dielectric-dependent r2SCAN hybrid on r2SCAN geometries gives Be_Si at a 30° Si-core Shockley partial on the (0001) basal plane of SiC (P6_3mc) (4H polytype, Burgers vector 1/3⟨1-100⟩, line along ⟨11-20⟩, glide plane (0001), core structure: glide set, with its core atoms paired along the line, one defect per 12.3 Å of line) (remark: the same calculation in r2SCAN missed its lab check in Si) a binding energy to the dislocation (positive if they attract, Fermi level at mid-gap, charge 0 at the core and -2 in the bulk) of 2.08 eV.

dielectric-dependent r2SCAN hybrid on r2SCAN geometries gives the P vacancy at the P core of the Lomer edge dislocation in InP (F-43m) (Burgers vector 1/2⟨110⟩, line along ⟨110⟩, glide plane (001), core structure: 5/7 ring, one defect per 16.7 Å of line) (remark: the same calculation in r2SCAN missed its lab check in Si; includes the potential of a charged line, which depends on the cell; the crystal between the cell's cores is strongly sheared) a binding energy to the dislocation (positive if they attract, charge +1) of 1.23 eV.

PBEsol gives Al-site Fe impurity at the 60° dislocation (b = 1/2⟨110⟩) in Al (Fm-3m) (1/2⟨110⟩(111) slip system, dislocation line along ⟨110⟩, one defect every 8.5 Å along the dislocation) (remark: the same calculation in r2SCAN missed its lab check) a binding energy to the dislocation (positive if they attract) of 0.38 eV.

r2SCAN gives interstitial Na at the threading screw (c-type) dislocation in GaN (P6_3mc) (b = [0001], u = [0001], lowest-energy core of those found, linear defect density 1/(10.4 Å)) (remark: this method missed its lab check in Si) a binding energy to the dislocation (positive if they attract, charge +1) of 1.66 eV.